First-principles data

At the HSE06 level, the (11-20) facet of ordered InP0.75As0.25 [P3m1, #156] (4.2 Å film) shows a surface energy γ of 0.5 J m⁻². According to HSE06, the (101) surface of CuAl2Se4 [I-42m] (14.3 Å film) (remark: doubtful: it includes the strain energy of another functional's geometry) has a surface energy γ of 0.6 J m⁻². According to r2SCAN, the (11-20) facet of In4CuPt2 [R-3m, #166] (10.7 Å film) has a surface energy γ of 0.9 J m⁻². At the HSE06 level, the (11-20) surface of RbK5P2 [P3m1] (11.3 Å film) shows a surface energy γ of 0.2 J m⁻². According to HSE06, the (10-10) surface of Y3CuAl5 [P-62m] (18.1 Å film) (remark: doubtful: it includes the strain energy of another functional's geometry) has a surface energy γ of 1.4 J m⁻². At the PET-OMat-S (machine-learned potential) level, the (100) surface of Co2Zn2Ga [P4/mbm] (5.9 Å film) shows a surface energy γ of 1.6 J m⁻². At the r2SCAN level, the (101) facet of Pt4RhTa5 [P4/mmm, #123] (11.1 Å film) shows a surface energy γ of 2.9 J m⁻². At the r2SCAN level, the (100) facet of Nb2Hf2CN2 [Imm2, #44] (4.4 Å film) shows a surface energy γ of 1.8 J m⁻². At the PBEsol level, the (100) facet of Pt4BaSi4 [I4/m, #87] (16.9 Å film) shows a surface energy γ of 1.4 J m⁻². According to rev-vdW-DF2, the (100) surface of Nb2In5 [P4/mbm] (10.0 Å film) (remark: doubtful: it includes the strain energy of another functional's geometry) has a surface energy γ of 1.4 J m⁻². At the r2SCAN+SOC level, the (101) facet of Zn3La2Ba [P4/mmm, #123] (14.3 Å film) (remark: doubtful: it includes the strain energy of another functional's geometry) shows a surface energy γ of 0.9 J m⁻². According to LDA, the (100) facet of Al2Ga2Mn3 [C2/m, #12] (12.1 Å film) (remark: doubtful: it includes the strain energy of another functional's geometry) has a surface energy γ of 1.9 J m⁻². According to PBEsol, the (110) facet of Pt3Ba2 [Cmce, #64] (7.3 Å film) has a surface energy γ of 1.0 J m⁻². According to r2SCAN+rVV10, the (10-10) facet of PdNbSi [P-62m, #189] (14.8 Å film) has a surface energy γ of 2.4 J m⁻². According to SOGGA, the (100) facet of Sc3CAs [Cmcm, #63] (3.5 Å film) (remark: doubtful: it includes the strain energy of another functional's geometry) has a surface energy γ of 1.5 J m⁻². According to optB88-vdW, the (11-20) facet of Al4RhYGe2 [R-3m, #166] (4.1 Å film) (remark: doubtful: it includes the strain energy of another functional's geometry) has a surface energy γ of 1.2 J m⁻².